formula, space group, system, method, remark, principal ²⁷Al hyperfine value (smallest in size) [MHz], principal ²⁷Al hyperfine value (middle in size) [MHz], principal ²⁷Al hyperfine value (largest in size) [MHz]
wurtzite AlN, P63mc, "S on N's site next to a vacancy of Al, charge +1, spin 3/2, about Cs symmetry, nucleus: Al with 4 N at 1.87 to 1.88 Å, 1.88 Å from the atom with the most spin, mean of 2 alike", DFT-HSE06, the ground state is unsure; the isotropic part lacks core polarization, -8.19, -9.49, -9.59
corundum (aluminum oxide), -, "vacancy–Hf complex (V_Al–Hf_Al), charge -3, spin 1/2, about C1 symmetry, nucleus: Al with 6 O at 1.81 to 2.00 Å, 3.42 Å from the atom with the most spin", DFT-HSE06, the isotropic part lacks core polarization, 19.1, 19.8, 22.0